According to DFT-r2SCAN, hcp Ru (11-24)[1-100] symmetric tilt grain boundary containing In (solute on the Ru site 1.8 Å away from the interface plane, boundary area of 0.65 nm² per solute atom) (remark: this method missed its lab check) has a segregation energy ΔE_seg from a bulk Ru substitutional site (negative if bound) of -0.68 eV.